First-principles data

Q: What does HSE06 (partly with r2SCAN force constants) + T-matrix and Boltzmann transport give for a Li-on-Si substitution in 4H-silicon carbide (4H, Si(k) site, neutral charge state, 3 unpaired electrons, defect concentration 1×10²⁰ cm⁻³) (remark: the same calculation in r2SCAN missed its lab check; leaves out scattering by the defect's spin or reorientation; the change in the bonds probably reaches beyond the atoms calculated; from a small supercell, whose images affect the defect strongly)?
A: The lattice thermal conductivity perpendicular to the c axis at 300 K is 201 W/m-K and the phonon thermal conductivity parallel to the c-axis at T = 300 K is 175 W/m-K.